DFT results

elementary step Ta(HCl)(NH2)Cl2(ad) → Ta(NH2)Cl2(ad) + HCl(ad) on ε-TaN(10-11) terminated by N atoms; rev-vdW-DF2 (remark: this method missed its lab check; a reactant or product has no intact minimum); activation energy (Ea) relative to the adsorbed reactant state: 0.21 eV